Q: What does ωB97X-D3(BJ) give for gaseous GaF3(C2H4) (name: (ethylene)trifluorogallium)?
A: The Ga Hirshfeld charge is 0.65 e, the Hirshfeld net atomic charge on each fluorine is -0.31 e and the q_Hirshfeld(C2H4) is 0.27 e.

Task: estimate the DFT-r2SCAN result for an O atom (neighbours Ga at 1.82 Å (which has 3 O), Ga at 1.86 Å (4 O), Ga at 2.35 Å (5 O); 2.84 Å from the defect) at an O vacancy holding one H (charge 0; as H on metal; the missing O was bonded to 3 Ga and 1 Zn; nearest metals Ga at 1.6 Å, Ga at 1.9 Å, Ga at 2.3 Å, Zn at 2.7 Å and Ga at 3.4 Å) in gallium zinc oxide (amorphous, 5 Ga per 1 Zn) (remark: a learned potential made the glass; this form is never the stable one in HSE06).
Answer: s contribution to the local spin moment in the PAW sphere 0.008 electrons and p-projected spin density integrated over the atomic PAW sphere 0.105 electrons

Q: What does rev-vdW-DF2 give for I abstraction from SiI₃N(C(CH₃)(NCH₃))(CH₃)* by the Si-terminated CoSi₂(111) surface to give SiI₂N(C(CH₃)(NCH₃))(CH₃)* and I* (remark: this method missed its lab check; a lower, chelated state may have been missed)?
A: The activation energy (Ea) relative to the adsorbed reactant state is 0.21 eV.

Q: What does r2SCAN+rVV10 on rescaled rev-vdW-DF2 geometries give for Rh(100) with one Rh atom 1.8 Å below the surface replaced by Ti (remark: the same calculation in rev-vdW-DF2 missed its lab check on pure metals)?
A: The ΔE_sub (Ti from Ti(s), Rh to Rh(s)) is -2.86 eV and the solute segregation energy (zero at the corresponding site 3.7 Å deep, negative where this site is more stable) is -0.51 eV.

Task: estimate the RPBE//rev-vdW-DF2 result for the elementary step CH₂CH* + O* → C₂H₂* + OH* on Co(0001) (remark: not checked against measurements).
Answer: reaction energy with each species adsorbed separately -0.39 eV

Task: estimate the DFT-r2SCAN result for polar orthorhombic (Pca21) HfO₂ with Ba on 3.12% of the cation sites and compensating vacancies on 1.56% of the O sites (biaxially strained (+2%) (001) film, one Hf₃₁BaO₆₃ special quasi-random supercell, monodomain state, direction 1 the long axis and direction 3 the polar axis, with P measured from fluorite) (remark: not checked against measurements).
Answer: elastic stiffness constant C44 84 GPa, elastic stiffness constant C55 54 GPa and elastic stiffness constant C66 96 GPa

Task: estimate the DFT-r2SCAN result for Os in an interstitial position in c-elemental silicon (spin magnetic moments of 1 and 2 μB in charge states +1 and 0, respectively) (remark: such values missed their lab check).
Answer: free-to-bound emission linewidth at 0 K (electron capture in charge state +1) 0.05 eV and photoluminescence linewidth at 0 K for recombination of a valence-band hole with the defect in charge state 0 0.05 eV

Q: What does r2SCAN+rVV10 give for initially bare cubic TaN(100) after substitution of 5.2 N per nm², each by 3 Cl (lateral cell area of 0.77 nm²) (remark: a rebuilt layer, which a real surface needn't reach; r2SCAN+rVV10's magnetism here may be an artefact; the slab may be too thin; the starting surface has a lower form)?
A: The initial-state mean Bader charge of the surface tantalum atoms that go on to bond 1 added Cl is 1.94 e, the post-modification mean Bader charge of surface Ta bound to 1 added Cl is 1.97 e, the average initial length of the Ta–N back bonds left unbroken by the modification, for surface Ta atoms that bond to 1 added Cl is 2.198 Å and the mean Ta–N back-bond length after modification, intact back bonds of surface Ta bonded to 1 added Cl is 2.197 Å.